HfO2 in Pca21, vacancy of O, on the O site with 4 Hf neighbours at a mean 2.18 Å, net spin 0 μB at charge +2 and 1 μB at charge +1, in a metastable form at charge +1
functional: DD-r²SCAN
remark: such values missed their lab check
Eem^vert (e⁻ capture, initial q = +2): 1.19 eV
optical ionization energy (vertical) for electron detrapping from charge +1: 4.16 eV
vertical emission energy for radiative hole capture at charge state +1: 2.71 eV
optical ionization energy (vertical) for hole detrapping from charge +2: 5.69 eV